Simulation summary

We ran DFT-PBEsol on a carbon substitutional on oxygen in strontium ruthenium oxide (SrRu₂O₆) in P3̄1m, trigonal (with 5.56% carbon) (remark: doubtful: the moment doesn't fit the electron count, so bands are partly filled on this k-mesh) and found that its net spin magnetisation per cell is 0.730 Bohr magnetons and its largest atomic spin magnetic moment is 0.222 Bohr magnetons.
When Ti substituting for Ga (site 3 of 6) in Ga6AlP3As4 in Cm (1 in 18) is calculated with DFT (LDA), the net spin magnetisation per cell is 1 Bohr magnetons and the largest atomic spin magnetic moment is 0.619 Bohr magnetons.
We ran DFT-r2SCAN on a neutral hydrogen interstitial defect in magnesium cadmium zinc sulfide (Mg₃Cd₂ZnS₆) in P3m1, trigonal (simulation box of 48 atoms) (remark: doubtful: the moment doesn't fit the electron count, so bands are partly filled on this k-mesh) and found that its net spin magnetisation per cell is 0.778 Bohr magnetons and its largest atomic spin magnetic moment is 0.065 Bohr magnetons.
When a rhodium substitutional on titanium in monoclinic Ba₂TiO₄ (1 out of 4) is calculated with DFT-r2SCAN, the net spin magnetisation per cell is 1 Bohr magnetons and the largest atomic spin magnetic moment is 0.556 Bohr magnetons.
When a titanium substitutional on scandium in delafossite ScCuO₂ in R3̄m, rhombohedral (1 out of 13) is calculated with DFT-r2SCAN, the net spin magnetisation per cell is 1 Bohr magnetons.
When a vanadium substitutional on hafnium in HfSnSe₂Te₂ in P3̄m1, trigonal (1 out of 4) is calculated with r²SCAN+rVV10 (remark: doubtful), the net spin magnetisation per cell is 1.884 Bohr magnetons.
When a neutral Sb-on-In antisite in InAl3As2Sb2 in R3m (32-atom cell) is calculated with TASK, the net spin magnetisation per cell is 0.000 Bohr magnetons and the largest atomic spin magnetic moment is 0.000 Bohr magnetons.
When a neutral cobalt vacancy (next to 6 Co) in Ta-Co-Ag compound Ta₄Co₇Ag in R3̄m, rhombohedral (simulation box of 36 atoms) is calculated with DFT-r2SCAN (remark: doubtful: two programs disagree under PBEsol), the net spin magnetisation per cell is 36.47 Bohr magnetons.
When Zr substituting for Mo in scheelite-type BaMoO4 in I41/a (1 in 4) is calculated with DFT-PBEsol, the net spin magnetisation per cell is 2 Bohr magnetons and the largest atomic spin magnetic moment is 0.377 Bohr magnetons.
When a phosphorus substitutional on oxygen in rutile SnO₂ (with 12.5% phosphorus) is calculated with WC, the net spin magnetisation per cell is 0.984 Bohr magnetons and the largest atomic spin magnetic moment is 0.515 Bohr magnetons.
We ran N12 on a manganese substitutional on silver in AgNCO in P2₁/m, monoclinic (1 out of 8) and found that its net spin magnetisation per cell is 4 Bohr magnetons and its largest atomic spin magnetic moment is 3.765 Bohr magnetons.
We ran DFT-PBEsol on a germanium substitutional on gallium in sodium gallium telluride (NaGaTe₂) in I4̄2d, tetragonal (1 out of 8) (remark: doubtful: the moment doesn't fit the electron count, so bands are partly filled on this k-mesh) and found that its net spin magnetisation per cell is 0.750 Bohr magnetons and its largest atomic spin magnetic moment is 0.082 Bohr magnetons.
When a hafnium substitutional on lanthanum in strontium lanthanum oxide (Sr₂La₂O₅) in Cmce, orthorhombic (1 out of 8) is calculated with DFT-PBEsol, the net spin magnetisation per cell is 1 Bohr magnetons and the largest atomic spin magnetic moment is 0.117 Bohr magnetons.
When a germanium substitutional on boron in β-CaB₂H₈ in P4₂/m, tetragonal (1 out of 8) is calculated with BLYP, the net spin magnetisation per cell is 1 Bohr magnetons and the largest atomic spin magnetic moment is 0.246 Bohr magnetons.
We ran DFT-PBEsol on the neutral gallium self-interstitial in scandium gallium aluminum nitride (ScGa₃Al₂N₆) in R3, rhombohedral (simulation box of 48 atoms) (remark: doubtful: the moment doesn't fit the electron count, so bands are partly filled on this k-mesh) and found that its net spin magnetisation per cell is 0.703 Bohr magnetons and its largest atomic spin magnetic moment is 0.042 Bohr magnetons.
We ran r²SCAN+D3(BJ)-ATM on the neutral iridium self-interstitial in sodium iridium fluoride (Na₂IrF₆) in P3̄1m, trigonal (simulation box of 27 atoms) and found that its net spin magnetisation per cell is 0.000 Bohr magnetons and its largest atomic spin magnetic moment is 0.000 Bohr magnetons.
We ran r²SCAN+D3(BJ)-ATM on a hafnium substitutional on niobium (site 2 of 4) in vanadium niobium oxide (VNb₄O₁₂) in P1, triclinic (1 out of 8) and found that its net spin magnetisation per cell is 1 Bohr magnetons and its largest atomic spin magnetic moment is 0.790 Bohr magnetons.
When Se substituting for Bi (12-fold site) in Ba5Bi2O2 in P4/mmm (1 in 8) is calculated with DFT-PBEsol (remark: doubtful: the moment doesn't fit the electron count, so bands are partly filled on this k-mesh), the net spin magnetisation per cell is 0.524 Bohr magnetons and the largest atomic spin magnetic moment is 0.008 Bohr magnetons.
When a neutral boron interstitial defect in Fe-Zn compound Fe₈Zn in I4/mmm, tetragonal (simulation box of 27 atoms) is calculated with HISS (remark: doubtful), the net spin magnetisation per cell is 65.05 Bohr magnetons.
We ran vdW-DF-C09 on a gallium substitutional on germanium in CaTiGeO₅ in C2/c, monoclinic (1 out of 4) and found that its net spin magnetisation per cell is 1 Bohr magnetons and its largest atomic spin magnetic moment is 0.263 Bohr magnetons.
We ran SOGGA on an antimony substitutional on tellurium (site 1 of 2) in barium indium telluride (BaIn₂Te₄) in Cccm, orthorhombic (1 out of 16) and found that its net spin magnetisation per cell is 1.003 Bohr magnetons and its largest atomic spin magnetic moment is 0.263 Bohr magnetons.
We ran r²SCAN+D4 on a neutral gallium antisite on the arsenic site (next to 1 Al and 3 Ga) in Ga₃AlAs₂Sb₂ in P1, triclinic (simulation box of 32 atoms) (remark: doubtful: the moment doesn't fit the electron count, so bands are partly filled on this k-mesh) and found that its net spin magnetisation per cell is 0.845 Bohr magnetons and its largest atomic spin magnetic moment is 0.117 Bohr magnetons.
When Mo substituting for V in SrAgVO4 in P21/m (1 in 4) is calculated with BEEF-vdW, the net spin magnetisation per cell is 0.991 Bohr magnetons and the largest atomic spin magnetic moment is 0.405 Bohr magnetons.
When a palladium substitutional on lithium in ferroelectric LiNbO₃ in R3c, rhombohedral (1 out of 14) is calculated with PBEsol+SOC, the net spin magnetisation per cell is 0.990 Bohr magnetons, the largest atomic spin magnetic moment is 0.721 Bohr magnetons and the largest magnitude of the atomic orbital moment μL is 0.275 Bohr magnetons.